We ran optB88-vdW//rev-vdW-DF2 on the reaction CH2CH2OH* → CH2CHOH* + H* on Cu(111) (remark: the same calculation in rev-vdW-DF2 missed its lab check) and found that its activation energy (E_a) relative to the adsorbed reactant state is 1.02 eV.

When SiCl4 adsorbed on the hydroxylated monoclinic HfO2 (-111) surface (2.3 terminal OH/nm² and 2.3 bridging OH/nm²) (coverage 0.76 per nm², reacted: split into SiCl3 (on Hf and O) and Cl (on Hf), 1 Si-Cl bond opened) is calculated with HSE06-D3//r2SCAN+rVV10 (remark: not checked against measurements; other products may be lower), the ΔE_ads, reactive, from the gas phase (exothermic < 0) is -2.95 eV.

We ran ωB97M-V//ωB97X-D3(BJ) on gaseous FeI2(CO)3 (name: tricarbonyldiiodoiron) (remark: a ground state's spin is unsure) and found that its energy of the optimised anion relative to the vertically formed anion is -0.55 eV.

We ran ωB97M-V//ωB97X-D3(BJ) on the gas-phase dissociation AlCl2(OSiMe3) → AlCl(OSiMe3) + Cl (remark: not checked against measurements) and found that its D_0 is 5.12 eV.

When the Cl⁻ + WCl4(SH)⁺ (rearranged) ion-pair channel of gas-phase WCl5(SH) under electron impact is calculated with ωB97M-V//ωB97X-D3(BJ) (remark: not checked against measurements), the 0 K thermochemical limit for the reaction is 6.21 eV.

When a surface Ni atom (bonded to H and 4 Si, and to Si of the adsorbate; 0.2 Å above the adsorbate-free surface's top heavy atom) beside intact adsorbed SiH2(NMe2)2 on bare NiSi(010), in the setting Pnma, whose b is the shortest axis (coverage 0.89 per nm²) is calculated with RPBE ΔSCF on r2SCAN+rVV10 geometries (remark: its lab check passed, but had no case like this; the thin slab distorts; the surface is metastable, as it has a lower form), the ΔE_B(Ni 2p3/2) relative to the substrate line is -0.04 eV.

When the gas-phase dissociation InMe(OSiH3) → InMe + SiH3O is calculated with ωB97M-V//ωB97X-D3(BJ) (remark: not checked against measurements), the D_0 is 2.72 eV.

We ran ωB97M-V//r2SCAN+rVV10 on MeSO3H adsorbed on hydroxylated α-Al2O3(0001), with 15.3 bridging OH per nm² (adsorbed without dissociation, 0.73/nm²) (remark: not checked against measurements; at best metastable, as a reacted form is lower in r2SCAN+rVV10) and found that its adsorbate binding energy E_b (more negative = stronger binding) is -0.71 eV.

When the [AsO4]³⁻ anion in water (tetrahedral, S = 0) is calculated with B3LYP-D4/C-PCM with no outer waters, the ZPE correction is 27.2 kJ/mol, the harmonic ν_s(As–L) is 753 cm⁻¹ and the CN(As) is 4.

When the reaction HCl* → Cl* + H* on Ir(111) is calculated with harmonic transition-state theory on RPBE//rev-vdW-DF2 (remark: the reactant is unbound in this method, so this means little), the log10 of the forward rate coefficient in s⁻¹ at 200 °C is 11.6, the log10 of the forward rate coefficient in s⁻¹ at 300 °C is 11.6 and the log10 of the forward rate coefficient in s⁻¹ at 400 °C is 11.6.

We ran transition-state theory on rev-vdW-DF2//r2SCAN+rVV10 on bis(cyclopentadienyl)ruthenium adsorbed on a full inhibitor layer of (dimethylamino)trimethylsilane (bound by SiMe3(NMe2) + H* → SiC3H9* + C2H7N; 0.7 per nm²) on amorphous SiO2 with a methylated surface, used as a model of SiOCH, having 2.8 Si-CH3 and 1.4 OH per square nanometer (slab cell with a surface area of 1.45 nm²) (remark: not checked against measurements; one patch of a glass that a learned potential made; the slab may have a lower form; with estimated vibrations) and found that its Arrhenius activation energy for molecular desorption (250 °C) is 0.45 eV, its log10 of the rate coefficient for molecular desorption in s⁻¹ at 150 °C is 11.0, its log10 of the rate coefficient for molecular desorption in s⁻¹ at 250 °C is 12.0 and its log10 of the rate coefficient for molecular desorption in s⁻¹ at 350 °C is 12.7.

When the reaction SnCl3* + F* → Sn vacancy + SnFCl3(g) at a top Sn atom (originally bonded to 6 F) on (001) SnF4 (A = 1.65 nm² per surface cell) is calculated with rev-vdW-DF2//r2SCAN+rVV10 (remark: not checked against measurements; a state may be metastable), the energy to desorb the etch product is 1.79 eV.

We ran r2SCAN with HSE06 band edges on La on B's site in BN (F-43m) (in the growth that favours it most, with chemical potentials relative to the elements of -2.55 eV for La and -1.6 eV for B) (remark: not converged with the cell's size; not checked against measurements) and found that its defect formation energy of the +1 charge state for E_F at the valence band edge is 13.85 eV, its defect formation energy of the 0 charge state for E_F at the valence band edge is 15.09 eV and its formation energy (E_F = E_g/2) is 15.09 eV.

We ran CCSD(T)//PBE0-D3(BJ) on the gas-phase reaction Mg(NHMe)2 → MgH(NHMe) + HN=CH2 (remark: not checked against measurements) and found that its reaction enthalpy change, ΔH_rxn (298 K) is 147.4 kJ/mol.

When a Ga atom (neighbours O at 1.86, 1.87 and 1.88 Å; nearest metal Zn at 2.79 Å; 1.86 Å from the defect) with the most spin in its sphere at an O vacancy (charge +1; the missing O was bonded to 1 In, 1 Ga and 1 Zn; nearest metals Zn at 1.7 Å, Ga at 1.9 Å, In at 2.7 Å, Zn at 3.3 Å and Zn at 3.3 Å) in amorphous In-Ga-Zn oxide (In:Ga:Zn = 5:1:6) is calculated with HSE06 on r2SCAN geometries (remark: not checked against measurements; a learned potential made the glass; it may ionize in a larger cell; this method's Ga and In couplings were 30 to 70% too small in two measured radicals; the isotropic part lacks core polarization; this form is never the stable one in HSE06), the isotropic hyperfine parameter for ⁶⁹Ga is 1612 MHz, the ⁶⁹Ga principal hyperfine coupling (smallest in magnitude) is 1548 MHz, the principal value of A(⁶⁹Ga) with the second-largest magnitude is 1551 MHz and the gallium-69 principal hyperfine parameter A of largest magnitude is 1736 MHz.

We ran r2SCAN+rVV10//rev-vdW-DF2 on CN/RuAl(100) adlayer system with Al termination (lateral cell area: 1.07 nm²) (remark: not checked against measurements; the surface itself rearranges) and found that its coverage-dependent average formation energy per adsorbate, θ = 9.3 nm⁻², relative to CH4, NH3 and H2 in the gas phase is 2.68 eV.